- reaction Zn(C₂H₅)₂* → Zn(C₂H₅)* + C₂H₅* on Ir(111) precovered with 3.1 acac per nm², 1.61 nm² cell, acac: acetylacetonate: harmonic transition-state theory on RPBE//rev-vdW-DF2 (remark: it may split as it lands; the layer has a lower arrangement that the search missed; the layer rearranges into a higher form than its reference, and a lower one may exist; the search may have missed a lower arrangement of the layer; getting through the layer probably has a higher barrier; may be too fast, as any rise to the separated fragments isn't counted; the reactant is unbound in this method, so this means little) log10 of the forward rate constant in s⁻¹ (200 °C) -12.7, log10 of the forward rate constant in s⁻¹ (300 °C) -8.6, log10 of the forward rate constant in s⁻¹ (400 °C) -5.8
- the reaction CH3CH2OH* → CH2CH2OH* + H* on Ru(0001) precovered with 2.5 acac per nm², 1.59 nm² cell, acac: acetylacetonate: harmonic transition-state theory on optB88-vdW//rev-vdW-DF2 (remark: the same calculation in rev-vdW-DF2 missed its lab check on clean surfaces' barriers) log10 of the forward rate constant in s⁻¹ (200 °C) 4.8, log10 of the forward rate constant in s⁻¹ (300 °C) 6.1, log10 of the forward rate constant in s⁻¹ (400 °C) 7.0, log10 of the backward rate constant in s⁻¹ (300 °C, per site at unit coverages) 7.6
- the reaction Ni(CH2CHCH2)2* → Ni(CH2CHCH2)* + CH2CHCH2* on Ni/Si-terminated NiSi(111) precovered with 2.6 Si per nm², 1.16 nm² cell: harmonic transition-state theory on r2SCAN+rVV10//rev-vdW-DF2 (remark: the same calculation in rev-vdW-DF2 missed its lab check on clean surfaces' barriers; may be too fast, as any rise to the separated fragments isn't counted) log10 of the forward rate constant in s⁻¹ (200 °C) 7.9, log10 of the forward rate constant in s⁻¹ (300 °C) 8.8, log10 of the forward rate constant in s⁻¹ (400 °C) 9.4, log10 of the reaction probability per collision from the gas (300 °C) 0.0
- decomposition of AlH₃(N(CH₃)₃)* to AlH₃* + N(CH₃)₃* on Mo(110) with a preadsorbed Cl layer of 8.0 nm⁻², A = 1.12 nm²: harmonic transition-state theory on r2SCAN+rVV10//rev-vdW-DF2 (remark: the same calculation in rev-vdW-DF2 missed its lab check on clean surfaces' barriers; the layer rearranges into a higher form than its reference, and a lower one may exist; it may split as it lands; the barrier may be too high, as the path starts above the reactants' lowest state; only an estimate, as no saddle converged; may be too fast, as any rise to the separated fragments isn't counted) log10 of the forward rate constant in s⁻¹ (200 °C) -9.5, log10 of the forward rate constant in s⁻¹ (300 °C) -5.3, log10 of the forward rate constant in s⁻¹ (400 °C) -2.3